DFT results

c-Si, N interstitial (N<sub>i</sub>), q = -1; r²SCAN (remark: rough, as an atom is too loosely held to be harmonic; its structure depends on the supercell's size); N–Si stretching force constant for the 2 nearest Si neighbors 30.6 eV/Å²; radial force constant per pair for the 3rd to 4th shortest N–Si distances 0.4 eV/Å²